First-principles data

Within DFT-r2SCAN, ScTi$_{2}$TaN$_{4}$ (space group I4/mmm) is found to have a volume of 10.2 Å³ per atom. Within DFT-HSE06, K2Zn(SeO4)2·6H2O (space group P21/c) is found to have a net magnetic moment of 0.00 μB per atom. Within r2SCAN+rVV10, a neutral O vacancy (VO) in Na$_{3}$BiO$_{4}$ (space group P2/c) is found to have a change of the net moment by a vacancy of 0.00 μB. Within DFT-r2SCAN, the (131) facet of Ac$_{3}$GeS$_{2}$ (space group C2/c) is found to have a surface energy of 0.63 J/m². The (21-30) surface of Cu6As (space group P63/m) was studied in DFT-r2SCAN, where its surface energy equals 1.09 J/m². Within DFT-r2SCAN, Ho14Si3As13 (space group P-3m1) (remark: 4f moments left out) is found to have a net magnetic moment of 0.00 μB per atom. YZr3N4 (space group R-3m) was studied in DFT-r2SCAN, where its volume equals 12.6 Å³ per atom. Within r2SCAN+rVV10, Be3PON3 (space group Cmc21) is found to have a bulk modulus of 231 GPa. Within DFT-r2SCAN, Hf$_{5}$W$_{2}$C$_{6}$O$_{2}$ (space group R$\bar{3}$m) is found to have a density of 12.71 g/cm³, an energy above competing phases of 141 meV/atom, a cohesive energy of 7.85 eV/atom and a states at Fermi level of 0.13 per eV per atom. ordered CsAcTa$_{1.5}$Nb$_{0.5}$O$_{7}$ (space group P4mm) was studied in DFT-HSE06, where its computed band gap equals 3.15 eV. BiSc$_{2}$O$_{3}$F$_{3}$ (space group P31m) was studied in r2SCAN+rVV10, where its volume equals 14.1 Å³ per atom. Within r2SCAN+rVV10, the (0001) facet of AlS (aluminium monosulfide) (space group P$\bar{6}$2c) is found to have an ionization potential of 6.22 eV. AgSO4 (space group P21/m) was studied in DFT-r2SCAN, where its net magnetic moment equals 0.00 μB per atom. Within DFT-r2SCAN, Cs$_{2}$AuTi$_{9}$N$_{12}$ (space group P$\bar{1}$) is found to have a mean surface energy of the equilibrium shape of 0.53 J/m², a share of the equilibrium shape on its main form of face of 68 %, a flatness of the equilibrium shape of 4.01, an elongation of the equilibrium shape of 1, a sphericity of the equilibrium shape of 0.65 and a formation energy of a 5 nm particle of -1.390 eV per atom. Within DFT-r2SCAN, NaAgSi$_{2}$O$_{3}$Se$_{2}$ (space group P2) is found to have a volume of 20.8 Å³ per atom. Within DFT-HSE06, Li$_{2}$Mo$_{2}$O$_{7}$ (lithium dimolybdate) (space group P$\bar{1}$) is found to have a computed least direct gap of 4.29 eV and a computed band gap with spin-orbit coupling of 4.03 eV.